2H-tungsten disulphide [No. 194], F_S; the study of a defect (r²SCAN+rVV10, against HSE06's band edges); defect formation energy E_f (E_F at midgap, most favorable chemical potentials): 1.84 eV